Calculated properties

DFT (PBEsol) run on tetragonal TaPt₄ (I4/m) finished: bulk modulus B = 287 GPa
DFT (PBEsol) run on Li9SbAs2 (Immm) finished: bulk modulus B = 37 GPa
DFT (PBEsol) run on Ni3AgSn2Sb (Cm) finished: bulk modulus B = 116 GPa
DFT (PBEsol) run on TiV2Ru (F-43m) finished: bulk modulus B = 214 GPa
r2SCAN meta-GGA run on monoclinic PbCd₃S₄ (Cm) finished: bulk modulus B = 37 GPa
PET-MAD-S 1.6+D3(BJ) (machine-learned potential) run on monoclinic AlInSe₅ (Cc) finished: bulk modulus B = 19 GPa
r2SCAN meta-GGA run on orthorhombic AgCuGa₂Se₄ (Amm2) finished: bulk modulus B = 63 GPa
EAM (force field) run on Pt2AuCu5 (I4/mmm) finished: bulk modulus B = 145 GPa
DFT (PBEsol) run on rhombohedral ordered K₀.₈Na₀.₂At (R3̄m) finished: bulk modulus B = 12 GPa
CHGNet 0.3.0 (machine-learned potential) run on rhombohedral FeCuSbAsO₆ (R3) finished: bulk modulus B = 113 GPa
DFT (PBEsol) run on Pb4SnSSe4 (I4/m) finished: bulk modulus B = 55 GPa
DFT (PBEsol) run on tetragonal MgAl₂SnAs₄ (I4̄2m) finished: bulk modulus B = 61 GPa
DFT (PBEsol) run on CdZn2HgSe3Te (Cm) finished: bulk modulus B = 54 GPa
DFT (PBEsol) run on orthorhombic HfZr₂Ni₄Ge₂Si₂ (Immm) finished: bulk modulus B = 178 GPa
PET-OMAD-S (machine-learned potential) run on hexagonal BaPt₂Au₃ (P6/mmm) finished: bulk modulus B = 120 GPa
PET-OMat-S (machine-learned potential) run on cubic SnZn₃S₄ (P4̄3m) (remark: doubtful: the cell is unstable against strain in DFT) finished: bulk modulus B = 56 GPa
DFT (PBEsol) run on hexagonal Sc₃CoIn (P6₃/mmc) finished: bulk modulus B = 71 GPa
PET-OMAD-S (machine-learned potential) run on hexagonal BaAgSi (P6₃/mmc) finished: bulk modulus B = 48 GPa
DFT (PBEsol) run on orthorhombic Sn₂SiN₄ (Imma) finished: bulk modulus B = 205 GPa
r2SCAN meta-GGA run on rhombohedral ordered Ba₁.₅Sr₁.₅Sn₀.₅Ge₀.₅O (R3̄m) finished: bulk modulus B = 45 GPa
SevenNet-l3i5 (machine-learned potential) run on Pd8Sn (I4/mmm) finished: bulk modulus B = 157 GPa
vdW-DF-cx run on hexagonal LuTeH (P6̄m2) finished: bulk modulus B = 73 GPa
SevenNet-l3i5 (machine-learned potential) run on orthorhombic CrRh₅ (Cmmm) finished: bulk modulus B = 260 GPa
PET-OMAD-S (machine-learned potential) run on cubic Sr₂NiSbO₆ (Fm3̄m) finished: bulk modulus B = 154 GPa